1. GaMg2 [P-62m]: r2SCAN meta-GGA formation enthalpy -0.16 eV atom⁻¹ [measured: GaMg2 (P-62c): formation enthalpy -27.2 kJ/mol (derived from measured fusion and liquid mixing enthalpies, fusion and mixing calorimetry)]